Computed values

Task: estimate the r²SCAN result for Nb2Mo3Ga3 intermetallic in P6_3/mcm.
Answer: net moment 0.0 μB per atom

Q: What does r²SCAN give for La4RhSi5O18 in P1 (remark: the magnetic order is undecided)?
A: The net moment is 0.0 μB per atom.